When an In atom (bonded to 6 O; 3.23 Å from the defect) at an O vacancy (charge +2; the missing O was bonded to 1 In and 2 Zn; nearest metals In at 2.2 Å, Zn at 2.3 Å, Zn at 2.5 Å, In at 3.2 Å and In at 3.7 Å) in a-In-Zn-O (cation ratio In:Zn = 5:1) is calculated with LAK on r²SCAN geometries (remark: such values missed their lab check, which had only other elements; a learned potential made the glass), the ¹¹⁵In quadrupolar coupling constant C_Q is -226 MHz.
We ran PBEsol (partly with r²SCAN force constants) + T-matrix and Boltzmann transport on the Ru$_{\mathrm{i}}$ defect in w-AlN (charge +2, defect conc. 1E20 cm-3, w/o free-carrier scattering) (remark: the same calculation in r2SCAN missed its lab check on dopants that give free carriers; the defect's scattering is probably a little low) and found that its κ$_{lat}$ perpendicular to c at 300 K is 108 W m-1 K-1 and its lattice contribution to the thermal conductivity in the c direction at 300 K is 103 W m-1 K-1.
We ran RPBE on the Be$_{\mathrm{Zr}}$ defect in rock-salt ZrN (Fm$\bar{3}$m, #225) (remark: not checked against measurements) and found that its relaxation volume ΔV$_{rel}$ is -3.8 Å³, its formation energy sensitivity to equibiaxial tensile strain in the (001) plane, ∂E$_{form}$/∂ε is 88 meV/% and its dE_f/dε (uniaxial stress ∥ [100], tensile ε > 0) is 36 meV/%.
We ran HSE06//r²SCAN+rVV10 on HCl-covered hexagonal La$_{2}$O$_{3}$(0001) (7.5 HCl per nm², starting from the bare surface) (cell area 1.20 nm²) (remark: a rebuilt layer, which a real surface needn't reach) and found that its E$_{VBM}$ − E$_{vac}$ for the upper half of the slab is -7.47 eV and its conduction band edge of the slab's upper half on the absolute (vacuum) scale is -1.74 eV.
When the O atom (of those within 4 Å) whose 1s level changes most at an O vacancy holding one H (charge +1) in non-crystalline In–Ga–Zn oxide with [In]:[Ga]:[Zn] = 4:1:1 is calculated with LAK on r²SCAN geometries (remark: such values missed their lab check; a learned potential made the glass; some sites include a lasting rearrangement of the glass), the average absolute ¹⁷O quadrupole coupling constant C_Q for 21 sites is 3.25 MHz, the smallest absolute ¹⁷O quadrupole coupling constant C_Q among 21 sites is 0.72 MHz, the highest absolute value of C_Q(¹⁷O) across 21 sites is 5.55 MHz, the 1σ width of the distribution of oxygen-17 quadrupolar coupling (C_Q) magnitudes over 21 sites is 1.38 MHz, the ¹⁷O C_Q magnitude (mean of the 4 sites with 2 In and 1 Ga neighbors) is 4.57 MHz and the magnitude of the ¹⁷O quadrupole coupling constant C_Q (e²qQ/h), mean of 3 sites bonded to 3 In is 3.86 MHz.
We ran r²SCAN+rVV10//rev-vdW-DF2 on the surface reaction Al(CH$_{3}$)$_{2}$Cl(ads) → Al(CH$_{3}$)$_{2}$(ads) + Cl(ads) on Al/Co-terminated CoAl(110) initially covered with CH$_{3}$ at 6.6 per nm² (A = 0.91 nm²) (remark: the same calculation in rev-vdW-DF2 missed its lab check on clean surfaces' barriers; the barrier may be too high, as the path starts above the reactants' lowest state; the saddle has no imaginary mode on a rigid slab; the layer rearranges into a higher form than its reference, and a lower one may exist; any barrier to entering the layer is left out; the slab's lower magnetic state isn't used) and found that its apparent activation energy relative to the gas-phase reactant is 0.08 eV.
When an O atom (bonded to 3 In; 2.69 Å from the defect) at an O vacancy (charge 0; the missing O was bonded to 3 In and 1 Ga; nearest metals Ga at 1.6 Å, In at 1.8 Å, In at 2.6 Å, In at 2.7 Å and Ga at 3.2 Å) in non-crystalline In–Ga–Zn oxide with [In]:[Ga]:[Zn] = 1:4:1 is calculated with HSE06 on r²SCAN geometries (remark: such values missed their lab check; a learned potential made the glass), the ¹⁷O quadrupole coupling C_Q (eQV_zz/h) is 4.88 MHz.
We ran harmonic transition-state theory on RPBE//rev-vdW-DF2 on the reaction Ni(dmap)2* → Ni(CH3N(CH3)CH2C(CH3)O)(dmap)* + H* on Ni/Si-terminated NiSi(111) precovered with 5.2 Cl per nm² (1.54 nm² cell, dmap: 1-dimethylamino-2-propoxide) (remark: the layer rearranges into a higher form than its reference, and a lower one may exist; the search may have missed a lower arrangement of the layer; may be too fast, as any rise to the separated fragments isn't counted; the reactant is unbound in this method, so this means little) and found that its log₁₀ of the forward rate constant k$_{f}$ (s⁻¹) at 200 °C is -0.5, its log₁₀ of the forward rate constant k$_{f}$ (s⁻¹) at 300 °C is 2.0 and its log₁₀ of the forward rate constant k$_{f}$ (s⁻¹) at 400 °C is 3.7.